Calculated properties

formula  symmetry  system  method  remark  result  observed
GaNaSeTe  P4/mmm  at the lattice parameters of CuGaSeTe  vdW-DF-C09  -  calculated bandgap 0.00 eV  -
A15 IrTi₃  -  uniaxial [111] strain of -2.4%  PET-MAD-S 1.6 (machine-learned potential)  without LO-TO splitting  ω_max(Γ) 317 cm-1  -
Ga₆N₈ScY  C2/m  -  r2SCAN+D3(BJ)-ATM  -  average volume per atom 10.4 Å^3/atom  -
CdO₃Zn₂  I4̄m2  ε_biax = -0.75% in the (001) plane  DFT (PBEsol)  -  strain perpendicular to the (001) plane 1.180 %  -
CuNiV  Imm2  uniaxial [001] strain of +1.5%  DFT (PBEsol)  -  lattice parameter a 2.509 Å; cell parameter along the b axis 3.587 Å; unit-cell parameter c 7.632 Å; ρ 8.374 g/cc; mean distance to the closest neighbouring atom 2.505 Å; d_min(Ni–first shell) 2.509 Å  -
Mo₄S₃Se₄Te  Cm  uniaxial [010] strain of -0.8%  GFN1-xTB (tight binding)  -  me* 0.80 m0  -
ThP2  P4/nmm  -  DFT (r2SCAN)  -  D(E) averaged from about 0.2 eV below to about 0.2 eV above EF 0.381 states/eV per atom  -
graphite (C)  P6₃/mmc  +1% biaxial strain in (0001), no Poisson relaxation  r2SCAN+rVV10  -  strain energy Es 6.672 meV per atom; average in-plane stress (σxx + σyy)/2 (tensile > 0) 12.31 GPa  -
ordered InP₀.₅As₀.₅  P4̄m2  +2.4% biaxial strain in (001), no Poisson relaxation  DFT (PBEsol)  -  strain energy Es 11.75 meV per atom; average in-plane stress (σxx + σyy)/2 (tensile > 0) 2.830 GPa  -
ordered MoS₁.₅Se₀.₅  -  freestanding sheet, ε = +1.5% along the shortest lattice translation, zero transverse strain  SCAN  -  hole effective mass (harmonic mean over directions) 2.418 m0  -
ZnO  P42/mnm  -2.25% uniaxial strain along [100]  revPBE  -  calculated minimum vertical band gap 0.886 eV  unstrained ZnO (adamantine, P63mc): band gap 3.3 eV (300 K)
WMoS4  P-3m1  -  optB86b-vdW  -  average volume per atom 17.9 Å^3/atom  -